First-principles data

1. ZrVC (I-42d, no. 122): HSE06 calculated band gap 0.00 eV
2. YTiC (P4/nmm), on the lattice of YTiO: HSE06 calculated band gap 0.00 eV
3. stannite-type CCoTS: AM05 (remark: not the ground state) calculated band gap 0.00 eV
4. Y2MoAl3 (R-3m): HSE06 calculated band gap 0.00 eV
5. BaAuSn (P6<sub>3</sub>/mmc, no. 194), -0.75% biaxial strain in the (11-20) plane: PBEsol calculated band gap 0.00 eV
6. ScPdAuSn (F-43m, no. 216): HSE06 calculated band gap 0.00 eV
7. B2 RhAl (Pm-3m), -3% biaxial strain in the (110) plane, other dimensions held: HSE03 calculated band gap 0.00 eV
8. TaAg (P4/mmm, no. 123): r2SCAN+rVV10 calculated band gap 0.00 eV
9. orthorhombic potassium niobium oxide, +3.38% shear strain between [001] and [100]: GW (G0W0 from r2SCAN) calculated band gap 3.64 eV
10. rhombohedral RaSnF₆ (No. 148): r2SCAN+SOC calculated band gap 6.28 eV
11. YHf<sub>2</sub>N<sub>3</sub> (P-3m1, no. 164), +1% uniaxial strain along [0001]: HSE06 calculated band gap 0.00 eV
12. ordered In<sub>0.5</sub>Ga<sub>0.125</sub>Al<sub>0.375</sub>P (P-4m2, no. 115): M08-HX calculated band gap 4.04 eV
13. TiTaNbMo3 (Cmm2): r2SCAN+rVV10 calculated band gap 0.00 eV
14. PH<sub>4</sub>Br (phosphonium bromide) (P4/nmm, no. 129): DD-r2SCANH calculated band gap 6.55 eV
15. Zr4N (Pm-3m): LDA calculated band gap 0.00 eV
16. Ti3Ni3GeSi2 (P-62m): optB86b-vdW calculated band gap 0.00 eV
17. CoSnF6 (R-3): PBEsol+DMFT calculated band gap 3.79 eV
18. Cs2RuBr5Cl (I4mm): HSE06 calculated band gap 1.61 eV
19. B<sub>3</sub>N<sub>2</sub>P (Imm2, no. 44), -1% biaxial strain in the (100) plane: GLLB-SC calculated band gap 1.34 eV
20. In4PAsSb2 (Cm): HSE06 calculated band gap 0.00 eV
21. MgAgSe<sub>2</sub>O<sub>6</sub> (C2/m, no. 12), +1.2% uniaxial strain along [100]: optB86b-vdW calculated band gap 0.00 eV
22. ordered In<sub>0.8</sub>Ga<sub>0.2</sub>P<sub>0.2</sub>As<sub>0.8</sub> (Imm2, no. 44), -1.6% uniaxial strain along [010]: r²SCAN calculated band gap 0.29 eV
23. smithsonite (zinc carbonate), -3% biaxial strain in the (11-20) plane, other dimensions held: PBEsol calculated band gap 3.67 eV
24. Hf<sub>2</sub>NbC<sub>3</sub> (C2/m, no. 12): HISS calculated band gap 0.00 eV